First-principles data

Within r2SCAN+SOC, a W dopant on a Mo site (next to 2 Mo and 6 Ta) in Mo3Ta5 (Pmm2) (1/12 substitution) (remark: doubtful: it includes the strain energy of another functional's geometry) is found to have a substitutional energy of 0.21 eV.